formula, symmetry, theory, density of states N(E) averaged over approximately E_F ± 0.2 eV [states/eV per atom]
rhombohedral Sb2Te3 (antimony telluride), R-3m, r2SCAN+D4, 0.274